First-principles data

Crystal & Symmetry & System & Theory & Result \\
\hline
Au₂InGa₂ intermetallic & P6₃/mmc & - & DFT (r2SCAN) & volume per atom 20.2 Å³/atom \\
cadmium sulphide & P6₂22 & - & Boltzmann transport at a constant relaxation time (r2SCAN's bands fitted to HSE06's, with spin-orbit coupling) & peak σS² along the most favorable axis relative to σS² along the least favorable axis at equal n-type doping (600 K) 1.0; p-type power factor anisotropy at 600 K (best-axis peak over worst-axis value at the same doping) 5.2; complexity factor Nv*K* for p-type doping of 10²¹ carriers/cm³ at 600 K 1.3 \\
stannite-type SnCdCu₂Te₄ & - & - & DFT (r2SCAN) & rigidity modulus 21 GPa; E 54 GPa \\
titanium selenide TiSe₅ & Cmcm & - & r2SCAN, intrinsic part, bands filled at 300 K & σSH (r2SCAN, spin ∥ spin current) 281 ħ/e S/cm; σSH (r2SCAN) 189 ħ/e S/cm \\
gadolinium zirconium oxide Gd₂ZrO₅ & Cmcm & - & HSE06 with independent particles & Abbe number νd calculated with HSE06 bands 44.4; electronic dielectric constant ε∞ (HSE06, IPA) 3.48 \\
zirconium silicide Zr₅Si₃ & I4/mcm & (001) surface & DFT (r2SCAN) & work function Φ 3.54 eV \\
Mg₅Te₄S & I4̄m2 & start: r²SCAN & G0W0 from r2SCAN & minimum direct G0W0 band gap (r2SCAN starting point) 3.96 eV; r2SCAN-based G0W0 direct–fundamental gap difference 0.00 eV \\
titanium niobium aluminum carbide TiNb₃Al₂C₂ & P3m1 & - & phonons alone in r2SCAN, at 300 K & r2SCAN electron mean free path at 300 K, including any spin-orbit correction 7.2 nm; ρph(300 K) from r2SCAN with any SOC correction 25.12 μΩ cm \\
Al₂SiTe & I4̄2d & - & r2SCAN+rVV10 & LTC in the direction of easiest heat flow at 300 K from the phonon Boltzmann equation at the r2SCAN level 16.66 W/(m·K) \\
silver indium gallium telluride Ag₂InGaTe₄ & I4̄ & - & DFT (r2SCAN) & LTC in the direction of easiest heat flow at 300 K from the phonon Boltzmann equation at the r2SCAN level 1.68 W/(m·K) \\
PdIn₆Sn₂ intermetallic & C2 & (110) surface & r2SCAN+rVV10 & surface energy 0.62 J/m² \\
Pd₇Tl intermetallic & Fm3̄m & - & DFT (r2SCAN) & rigidity modulus 39 GPa; E 108 GPa \\
iron cobalt germanide Fe₃Co₄Ge₂ & P3̄m1 & (011̄2) surface & DFT (r2SCAN) & surface energy 2.12 J/m² \\
Sr4TeSe3 & R3m & (11-20) surface & r2SCAN+rVV10 & surface energy 0.47 J/m² \\
strontium scandium fluoride SrSc₂F₈ & C2/m & - & DFT (r2SCAN) & clamped-ion permittivity ε∞ computed with the r2SCAN functional 2.63 \\
TaCoB2 & Pnma & - & DFT (r2SCAN) & volume per atom 9.4 Å³/atom \\